Calculated properties

Q: What does r²SCAN+rVV10 give for SiTeO₅ (space group P3̄c1)?
A: The ΔEf is -1.87 eV per atom.

Q: What does r²SCAN+rVV10 give for ZrWMoO₇ (space group P1̄)?
A: The ΔEf is -2.69 eV per atom.